- tetragonal MgZrN₂ (space group I4₁/amd), (001) plane strained biaxially by -3%, remaining dimensions unchanged: GLLB-SC computed minimum direct band gap 2.018 eV